Crystal & Space group & Functional & Result \\
\hline
CrCl2 & P21/c & r2SCAN+U & mean Bader charge (Cr) 1.38 e; mean Bader charge (Cl) -0.69 e \\
InRh5Y2Ge2 & P4/mbm & r²SCAN & mean Bader charge (Y) 1.75 e; mean Bader charge (Rh) -0.80 e; mean Bader charge (In) 0.42 e; mean Bader charge (Ge) 0.04 e \\
Be8ReMo3 & P3m1 & r²SCAN & mean Bader charge (Mo) -0.41 e; mean Bader charge (Re) -3.45 e \\
BaCa4Co2N4 & P4/ncc & r²SCAN & mean Bader charge (Ba) 1.30 e; mean Bader charge (Ca) 1.43 e; mean Bader charge (Co) 0.05 e; mean Bader charge (N) -1.78 e \\
Sr4Sn3VO12 & Fmmm & r2SCAN+U & mean Bader charge (Sr) 1.64 e; mean Bader charge (Sn) 2.63 e; mean Bader charge (V) 2.25 e; mean Bader charge (O) -1.39 e \\
ordered Hf0.5Zr0.5Co & P4/mmm & r²SCAN & mean Bader charge (Hf) 1.34 e; mean Bader charge (Zr) 1.39 e; mean Bader charge (Co) -1.36 e \\
NpPbCa2O6 & R3 & r2SCAN+U & mean Bader charge (Ca) 1.60 e; mean Bader charge (Pb) 1.40 e; mean Bader charge (Np) 2.78 e; mean Bader charge (O) -1.23 e \\
Ir2Ni2W & C2/m & r²SCAN & mean Bader charge (W) 1.12 e; mean Bader charge (Ni) 0.03 e; mean Bader charge (Ir) -0.59 e \\
Pt6FeNb & P4/mmm & r²SCAN & mean Bader charge (Nb) 1.75 e; mean Bader charge (Fe) 1.00 e; mean Bader charge (Pt) -0.46 e \\
LaSe2F & Pm & r2SCAN+rVV10 & mean Bader charge (La) 2.02 e; mean Bader charge (Se) -0.61 e; mean Bader charge (F) -0.81 e \\
ZnBaOSe & P63mc & r²SCAN & mean Bader charge (Ba) 1.51 e; mean Bader charge (Zn) 0.93 e; mean Bader charge (O) -1.38 e; mean Bader charge (Se) -1.07 e \\
NbSnScO6 & P42nm & r²SCAN & mean Bader charge (Sc) 2.15 e; mean Bader charge (Sn) 2.62 e; mean Bader charge (Nb) 2.93 e; mean Bader charge (O) -1.28 e \\
RaCa6O17P4 & R-3m & r²SCAN & mean Bader charge (Ra) 1.74 e; mean Bader charge (Ca) 1.63 e; mean Bader charge (P) 3.87 e; mean Bader charge (O) -1.59 e \\
Sn6Co6Y & Immm & r²SCAN & mean Bader charge (Y) 1.56 e; mean Bader charge (Co) -0.19 e; mean Bader charge (Sn) -0.07 e \\
C24H36N10Ni & P-1 & r2SCAN+rVV10 & mean Bader charge (Ni) 0.94 e; mean Bader charge (C) 0.40 e; mean Bader charge (N) -1.27 e; mean Bader charge (H) 0.06 e \\
Gd2SiO5 & P21/c & r²SCAN & mean Bader charge (Gd) 2.21 e; mean Bader charge (Si) 3.31 e; mean Bader charge (O) -1.54 e \\